Simulation summary

## gas-phase transition structure for abstraction by H from ReCl5, forming ReCl4 and HCl, quartet path
ωB97X-D3(BJ) results
absolute value of the imaginary frequency: 4589 cm⁻¹
sum of Hirshfeld charges on the atoms of the first reactant: -0.01 e
summed atomic spin populations Σρ_spin of the reactant 1 fragment: 2.36

## transition structure of the gas-phase WF6 + Si(OH)2(OSiH3)2 → W(OSi(OH)(OSiH3)2)F5 + HF reaction, singlet path; second reactant: a molecular model of a geminal silanol; surface modeled: silica
ωB97X-D3(BJ) results
absolute value of the imaginary frequency: 391 cm⁻¹
sum of Hirshfeld charges on the atoms of the first reactant: -0.03 e

## transition state for the gas-phase protolysis reaction WF6 + HCOOH → W(HCOO)F5 + HF, singlet reaction channel
ωB97X-V results
absolute value of the imaginary frequency: 102 cm⁻¹
sum of Hirshfeld charges on the atoms of the first reactant: -0.08 e

## the transition state of the gas-phase protolysis Ir(MeCp)(chd) + HCOOH → Ir(HCOO)(chd) + MeCpH, singlet path; MeCpH: 1-methylcyclopentadiene, chd: 1,3-cyclohexadiene
ωB97X-D3(BJ) results
absolute value of the imaginary frequency: 1592 cm⁻¹
sum of Hirshfeld charges on the atoms of the first reactant: 0.08 e

## the transition state of the gas-phase reaction CH3CH2SH + Si(OH)(OSiH3)3 → H2O + Si(OSiH3)3(SCH2CH3), singlet path; second reactant: a molecular model of a lone silanol; surface modeled: silica
ωB97X-D3(BJ) results
absolute value of the imaginary frequency: 693 cm⁻¹
sum of Hirshfeld charges on the atoms of the first reactant: 0.06 e

## TS of the addition channel leading to MoH(BH2O)F4 in the gas-phase reaction of MoOF4 with BH3, singlet channel, step 1 out of 2
ωB97X-D3(BJ) results
absolute value of the imaginary frequency: 175 cm⁻¹
Mo–B bond length (additional bond between the reactants): 2.83 Å
Mo-B Mayer bond order (extra bond between the reactants): 0.14
sum of Hirshfeld charges on the atoms of the first reactant: 0.16 e

## gas-phase silyl-transfer TS leading from the reactants BCl3 and Si2Cl6 to the products BCl2SiCl3 and SiCl4, singlet reaction channel
ωB97X-D3(BJ) results
absolute value of the imaginary frequency: 155 cm⁻¹
Cl–Si bond length (additional bond between the reactants): 2.59 Å
Cl-Si Mayer bond order (extra bond between the reactants): 0.33
B–Si bond length (additional bond between the reactants): 2.38 Å
B-Si Mayer bond order (extra bond between the reactants): 0.28
sum of Hirshfeld charges on the atoms of the first reactant: -0.03 e

## transition state of the gas-phase reaction RuCp2 + C6H5OH → Ru(OC6H5)Cp + CpH, singlet path; second reactant: a molecular model of a phenolic hydroxyl; surface modeled: an oxidised carbon mask, or a resist
ωB97X-D3(BJ) results
absolute value of the imaginary frequency: 1237 cm⁻¹
sum of Hirshfeld charges on the atoms of the first reactant: 0.16 e

## TS of the addition channel leading to Mo(HCOO)(OH)F2 in the gas-phase reaction of MoO2F2 with HCHO, singlet channel, step 1 out of 2
ωB97X-D3(BJ) results
absolute value of the imaginary frequency: 358 cm⁻¹
Mo–C bond length (additional bond between the reactants): 2.52 Å
Mo-C Mayer bond order (extra bond between the reactants): 0.12
Mo–O bond length (additional bond between the reactants): 2.12 Å
Mo-O Mayer bond order (extra bond between the reactants): 0.57
O–C bond length (additional bond between the reactants): 1.88 Å

## the transition state of the gas-phase protolysis WH2Cp2 + HCl → WH2CpCl + CpH, singlet path
ωB97X-D3(BJ) results
absolute value of the imaginary frequency: 299 cm⁻¹
W–H bond length (additional bond between the reactants): 2.34 Å
W-H Mayer bond order (extra bond between the reactants): 0.14
sum of Hirshfeld charges on the atoms of the first reactant: 0.50 e

## activated complex through which CuCl and SiH2I2 exchange ligands in the gas phase to form CuI and SiH2ClI, singlet reaction channel
ωB97X-D3(BJ) results
absolute value of the imaginary frequency: 85 cm⁻¹
Cu–Si bond length (additional bond between the reactants): 2.36 Å
Cu-Si Mayer bond order (extra bond between the reactants): 0.51
sum of Hirshfeld charges on the atoms of the first reactant: 0.11 e

## transition state (TS) of HF(g) + Si(OCH3)(OSiH3)3(g) → CH3OH(g) + SiF(OSiH3)3(g), singlet path; second reactant: a molecular model of a methoxy group; surface modeled: silica
ωB97X-D3(BJ) results
absolute value of the imaginary frequency: 380 cm⁻¹
sum of Hirshfeld charges on the atoms of the first reactant: -0.06 e

## the transition state of the gas-phase ligand exchange Mo(CH2CHCH2)Cp(CO)2 + AlH3 → MoHCp(CO)2 + AlH2(CH2CHCH2), singlet path, step 1 of 2
ωB97X-D3(BJ) results
absolute value of the imaginary frequency: 369 cm⁻¹
Mo–Al bond length (additional bond between the reactants): 3.05 Å
Mo-Al Mayer bond order (extra bond between the reactants): 0.24
sum of Hirshfeld charges on the atoms of the first reactant: 0.30 e

## transition state of the gas-phase ligand exchange Ru(Me-amd)2(CO)2 + Al(CH3)3 → Ru(Me-amd)(CH3)(CO)2 + Al(Me-amd)(CH3)2, singlet path, step 1 of 2; Me-amd: N,N'-dimethylacetamidinate
ωB97X-D3(BJ) results
absolute value of the imaginary frequency: 117 cm⁻¹
sum of Hirshfeld charges on the atoms of the first reactant: 0.38 e

## transition state of the gas-phase oxidative addition Rh(C2H4)Cp + CH3OH → RhH(C2H4)(CH3O)Cp, singlet reaction channel
ωB97X-D3(BJ) results
absolute value of the imaginary frequency: 1114 cm⁻¹
sum of Hirshfeld charges on the atoms of the first reactant: 0.20 e

## transition structure of the gas-phase WF6 + Si(OH)(OSiH3)3 → W(OSi(OSiH3)3)F5 + HF reaction, singlet path; second reactant: a molecular model of a lone silanol; surface modeled: silica
ωB97X-D3(BJ) results
absolute value of the imaginary frequency: 385 cm⁻¹
sum of Hirshfeld charges on the atoms of the first reactant: 0.00 e